Simulation summary

With PBEsol, we obtain for adsorbed atomic Cl on the (111) surface of Cu (copper) (space group Fm$\bar{3}$m) (unreconstructed, with the B step (close-packed, with a triangular microfacet), on the vicinal (332) surface with terraces 11.7 Å wide, one Cl per 7.6 Å of step, with Cl at the step, bonded to 1 Cu of the step's edge and 1 Cu of the terrace) a vertical distance above the unrelaxed step edge of 0.30 Å, a lateral position relative to the bulk-terminated step edge (lower-terrace side positive) of 2.22 Å and a nearest Cl–Cu separation of 2.25 Å.

Calculations on adsorbed atomic C on the (0001) surface of Ru (ruthenium) (space group P6$_{3}$/mmc) (unreconstructed, with the A step (close-packed, with a square microfacet), on the vicinal (01-19) surface with terraces 10.5 Å wide on average, between A and B steps in turn, one C per 8.1 Å of step, with C at the step, in an fcc hollow, bonded to 2 Ru of the terrace and 1 Ru of the step's edge) with PBEsol yield a vertical distance above the unrelaxed step edge of 1.07 Å, a lateral position relative to the bulk-terminated step edge (lower-terrace side positive) of -1.63 Å and a nearest C–Ru separation of 1.92 Å.